Q: What does DFT (r2SCAN) give for Li3Sc2Mg2B2 (space group P-6m2)?
A: The bulk modulus is 41 GPa.